DFT results

Formula; Functional; Remark; Result
amorphous Ta2O5-Nb2O5-HfO2 (18.2 mol% HfO2 and 10.9 mol% Nb2O5, balance Ta2O5); r2SCAN+rVV10; "a learned potential made the glass; this method failed its lab check; its conductivities tend to be low"; AF thermal conductivity at 600 K 0.795 W/m-K
amorphous SnO2-In2O3-SiO2 (23.5 mol% In2O3 and 12.3 mol% SiO2, balance SnO2); r2SCAN+rVV10; "a learned potential made the glass; this method failed its lab check; its conductivities tend to be low"; AF thermal conductivity at 600 K 0.836 W/m-K
amorphous Te60S32As8; r2SCAN+rVV10; "a learned potential made the glass; this method failed its lab check; its conductivities tend to be low"; AF thermal conductivity at 600 K 0.145 W/m-K
amorphous Se72Ge15In13; r2SCAN+rVV10; "a learned potential made the glass; this method failed its lab check; its conductivities tend to be low"; AF thermal conductivity at 600 K 0.145 W/m-K
amorphous Si64C26O10 (2.358 g/cm3); r2SCAN+rVV10; "a learned potential made the glass; this method failed its lab check; its conductivities tend to be low"; "AF thermal conductivity at 100 K 0.385 W/m-K; AF thermal conductivity at 150 K 0.548 W/m-K; AF thermal conductivity at 200 K 0.649 W/m-K; AF thermal conductivity at 250 K 0.712 W/m-K; AF thermal conductivity at 400 K 0.802 W/m-K; AF thermal conductivity at 500 K 0.827 W/m-K"
amorphous Al2O3-MgO-Y2O3 (38.7 mol% MgO and 4.8 mol% Y2O3, balance Al2O3); r2SCAN+rVV10; "a learned potential made the glass; this method failed its lab check; its conductivities tend to be low"; AF thermal conductivity at 600 K 1.67 W/m-K
amorphous C0.73H0.14Si0.13 (2.051 g/cm3); r2SCAN+rVV10; "a learned potential made the glass; this method failed its lab check; its conductivities tend to be low"; AF thermal conductivity at 600 K 1.45 W/m-K
amorphous SiO2-SrO-Al2O3-ZrO2 (29.4 mol% SrO, 26 mol% ZrO2 and 13 mol% Al2O3, balance SiO2); r2SCAN+rVV10; "a learned potential made the glass; this method failed its lab check; its conductivities tend to be low"; AF thermal conductivity at 600 K 0.815 W/m-K
amorphous SiO2-doped ZnO (20 mol% SiO2); r2SCAN+rVV10; "a learned potential made the glass; this method failed its lab check; its conductivities tend to be low"; AF thermal conductivity at 600 K 0.776 W/m-K
amorphous Si58C19H16O7 at 2.292 g/cm³; r2SCAN+rVV10; "a learned potential made the glass; this method failed its lab check; its conductivities tend to be low"; AF thermal conductivity at 600 K 0.753 W/m-K
amorphous Ta2O5-TiO2-PbO (33.3 mol% Ta2O5 and 26.7 mol% PbO, balance TiO2); r2SCAN+rVV10; "a learned potential made the glass; this method failed its lab check; its conductivities tend to be low"; "AF thermal conductivity at 100 K 0.337 W/m-K; AF thermal conductivity at 150 K 0.465 W/m-K; AF thermal conductivity at 200 K 0.560 W/m-K; AF thermal conductivity at 250 K 0.629 W/m-K; AF thermal conductivity at 400 K 0.744 W/m-K; AF thermal conductivity at 500 K 0.781 W/m-K"
amorphous Si0.62Al0.38O1.43N0.25; r2SCAN+rVV10; "a learned potential made the glass; the cells have voids; this method failed its lab check; its conductivities tend to be low"; "AF thermal conductivity at 100 K 0.473 W/m-K; AF thermal conductivity at 150 K 0.702 W/m-K; AF thermal conductivity at 200 K 0.867 W/m-K; AF thermal conductivity at 250 K 0.988 W/m-K; AF thermal conductivity at 400 K 1.20 W/m-K; AF thermal conductivity at 500 K 1.27 W/m-K"
amorphous Te78Ge14As8; r2SCAN+rVV10; "a learned potential made the glass; this method failed its lab check; its conductivities tend to be low"; "AF thermal conductivity at 100 K 0.120 W/m-K; AF thermal conductivity at 150 K 0.123 W/m-K; AF thermal conductivity at 200 K 0.125 W/m-K; AF thermal conductivity at 250 K 0.126 W/m-K; AF thermal conductivity at 400 K 0.126 W/m-K; AF thermal conductivity at 500 K 0.126 W/m-K"
amorphous Si0.51Sr0.3Zr0.19O1.26N0.29; r2SCAN+rVV10; "a learned potential made the glass; this method failed its lab check; its conductivities tend to be low"; "AF thermal conductivity at 100 K 0.370 W/m-K; AF thermal conductivity at 150 K 0.483 W/m-K; AF thermal conductivity at 200 K 0.559 W/m-K; AF thermal conductivity at 250 K 0.613 W/m-K; AF thermal conductivity at 400 K 0.707 W/m-K; AF thermal conductivity at 500 K 0.741 W/m-K"
amorphous Hf0.56Zr0.44O2; r2SCAN+rVV10; "a learned potential made the glass; this method failed its lab check; its conductivities tend to be low"; AF thermal conductivity at 600 K 1.06 W/m-K
amorphous Al2O3-B2O3-SiO2 (32.4 mol% B2O3 and 14.8 mol% SiO2, balance Al2O3); r2SCAN+rVV10; "a learned potential made the glass; this method failed its lab check; its conductivities tend to be low"; AF thermal conductivity at 600 K 1.27 W/m-K
amorphous (Y2O3)0.24(Al2O3)0.21(SiO2)0.55; r2SCAN+rVV10; "a learned potential made the glass; this method failed its lab check; its conductivities tend to be low"; AF thermal conductivity at 600 K 0.930 W/m-K
amorphous Se39S28Si18Te15; r2SCAN+rVV10; "a learned potential made the glass; this method failed its lab check; its conductivities tend to be low"; AF thermal conductivity at 600 K 0.138 W/m-K
amorphous Se89In6Ge5; r2SCAN+rVV10; "a learned potential made the glass; this method failed its lab check; its conductivities tend to be low"; AF thermal conductivity at 600 K 0.136 W/m-K
amorphous Si51Ta31Hf18 oxide; r2SCAN+rVV10; "a learned potential made the glass; this method failed its lab check; its conductivities tend to be low"; AF thermal conductivity at 600 K 0.694 W/m-K
amorphous SiO2-B2O3-P2O5 (19.1 mol% B2O3 and 12.5 mol% P2O5, balance SiO2); r2SCAN+rVV10; "a learned potential made the glass; this method failed its lab check; its conductivities tend to be low"; AF thermal conductivity at 600 K 0.946 W/m-K
amorphous Si0.9Zr0.1O2; r2SCAN+rVV10; "a learned potential made the glass; the cells have voids; this method failed its lab check; its conductivities tend to be low"; "AF thermal conductivity at 100 K 0.446 W/m-K; AF thermal conductivity at 150 K 0.611 W/m-K; AF thermal conductivity at 200 K 0.726 W/m-K; AF thermal conductivity at 250 K 0.809 W/m-K; AF thermal conductivity at 400 K 0.960 W/m-K; AF thermal conductivity at 500 K 1.02 W/m-K"
amorphous In2O3-ZnO-GeO2-SnO2 (25.5 mol% GeO2, 23 mol% SnO2 and 21.2 mol% In2O3, balance ZnO); r2SCAN+rVV10; "a learned potential made the glass; this method failed its lab check; its conductivities tend to be low"; AF thermal conductivity at 600 K 0.819 W/m-K
amorphous Sb9Te54Se37; r2SCAN+rVV10; "a learned potential made the glass; this method failed its lab check; its conductivities tend to be low"; "AF thermal conductivity at 100 K 0.135 W/m-K; AF thermal conductivity at 150 K 0.140 W/m-K; AF thermal conductivity at 200 K 0.142 W/m-K; AF thermal conductivity at 250 K 0.143 W/m-K; AF thermal conductivity at 400 K 0.144 W/m-K; AF thermal conductivity at 500 K 0.144 W/m-K"